DFT results

When Ag4SiSe4 (I-4, No. 82) is calculated with a fit to the RPA's screening (on r2SCAN's bands), the screening parameter is 1.27 Å⁻¹.

When alpha-Zn2BaAs2 (Pnma, No. 62) is calculated with HSE06, the calculated minimum direct band gap is 0.72 eV.